Computed values

compound, symmetry, system, method, remark, result
protolytic elimination of HBr from MoO2BrI + HI to form MoO2I2 in the gas phase, -, -, r2SCAN-D4//ωB97X-D3(BJ), the same calculation in ωB97M-V missed its lab check on transition metals' reaction enthalpies, reaction enthalpy at 298 K 4.6 kJ/mol
gaseous Si(nBu)Cl2, -, name: butyldichlorosilicon, G0W0@ωB97X-D3(BJ)//ωB97X-D3(BJ), not checked against measurements, "binding energy of occupied level 19 (counted from the highest, with levels of like energy grouped) 23.7 eV; binding energy of occupied level 20 (counted from the highest, with levels of like energy grouped) 25.1 eV; binding energy of occupied level 21 (counted from the highest, with levels of like energy grouped) 25.5 eV; binding energy of occupied level 22 (counted from the highest, with levels of like energy grouped) 25.8 eV"
Zn at the Σ5 (310)[001] symmetric tilt grain boundary in bcc Mo, -, "solute in place of Mo, solute density per area 6.37 nm⁻²", r2SCAN + Landauer transport, this method missed its lab check on pure metals' clean boundaries; the solute changed the boundary's structure; may not be converged, specific resistance added to the clean boundary's 0.613 fΩ m²; specific resistance 1.28 fΩ m²; mean electron reflection probability 61.1 %; Landauer conductance per area 0.4772 ×10¹⁵ S/m²
a-InGaZnO4 surface at a coverage of 6.9 OH/nm², -, "band of the Ga-O stretch of O bonded to Ga, In and Zn (mixed with the Zn-O stretch of O bonded to two Ga and two Zn; one mode per cell) at the reacting site after the step O-H* + ZnEt2 → O-ZnEt* + C2H6, slab model with a cell area of 1.2 nm²", PBEsol, "such values missed their lab check in r2SCAN+rVV10; one small patch, and a learned potential made the glass; the product may have lower forms; less sure, as it couples to atoms that were held", harmonic wavenumber 501 cm-1
CoCp(CO)2 adsorbed on bare MgO(100), -, molecularly adsorbed at 0.71 per nm², r2SCAN+rVV10, -, net Bader charge on the adsorbate -0.08 e; vacuum level shift on adsorption -0.61 eV
TiN(100) surface without adsorbates, -, "one impact of a neutral 5 eV F atom, 0 K slab, normal-incidence trajectory whose line lies 1.08 Å from N at the top and 1.12 Å from Ti 0.2 Å under the top", PBEsol on r2SCAN geometries, "not checked against measurements; one trajectory, not a mean", "lasting energy change (of the relaxed slab holding the F and whatever left it, at rest, over the untouched slab and the free projectile) -5.48 eV"
OH adsorbed on Si-terminated tetragonal WSi2(112) precovered with 14.5 O per nm², -, 1.24 nm² cell, rev-vdW-DF2, "the surface itself rearranges; the layer rearranges into a higher form than its reference, and a lower one may exist; the layer has a lower arrangement that the search missed; may include a further rebuilding of the surface", net Bader charge on the adsorbate -0.79 e; work function change on adsorption -0.11 eV; highest harmonic wavenumber of the adsorbate 3716 cm-1
h-BN, P63/mmc, "C on N's site next to C on N's site, at the measured lattice, charge +1, spin 1/2, about C2v symmetry, nucleus: B with 2 N at 1.42 to 1.44 Å and 1 C at 1.54 Å, 1.54 Å from the atom with the most spin, mean of 2 alike", HSE06, -, quadrupole coupling eQVzz/h of ¹¹B 4.11 MHz; field-gradient asymmetry η 0.10; net spin on the atom (in its Voronoi cell) 0.006 electrons; net s spin on the atom (in its PAW sphere) -0.002 electrons; net p spin on the atom (in its PAW sphere) -0.005 electrons